Computed values

cubic AgCl (111)/tetragonal K2PdCl4 (100) heterostructure, lattice match 2 by r2SCAN+rVV10 with HSE06 band edges => Ev(AgCl) - Ev(K2PdCl4) 1.78 eV, Ec(AgCl) - Ec(K2PdCl4) 1.09 eV
tetragonal RbAlF4 (001) grown on orthorhombic GeAsSe (001) by r2SCAN+rVV10 => interfacial work of separation 0.129 J/m2, minimum interfacial distance 3.68 angstrom, interface dipole -0.0535 eV
cubic ZnSe (110)/monoclinic LaTaO4 (100) heterostructure by r2SCAN+rVV10 with HSE06 band edges => Ev(ZnSe) - Ev(LaTaO4) 2.71 eV, Ec(ZnSe) - Ec(LaTaO4) 0.0575 eV
cubic KCl (100)/SiC (100) [F-43m] heterostructure by r2SCAN+rVV10 with HSE06 band edges => Ev(KCl) - Ev(SiC) -4.23 eV, Ec(KCl) - Ec(SiC) 0.140 eV